Calculated properties

compound	symmetry	functional	D_calc [g/cc]	average nearest-neighbor distance [Å]	cell length a [Å]	lattice parameter c [Å]	average distance from Nb to its 15 nearest neighbors [Å]
Nb8AlGaGe2	P422	r2SCAN	7.980	2.664	6.266	5.223	3.080